DFT results

inverse Heusler Mn2CoSi (F-43m) by r²SCAN → largest atomic moment 3.08 μB, magnetisation 0.78 T, size of the spin polarisation at Fermi level 100 %
SrCe2Cu4Ge4 (Immm) by r²SCAN+rVV10 → surface energy of the lowest termination of the easiest face 1.12 J/m²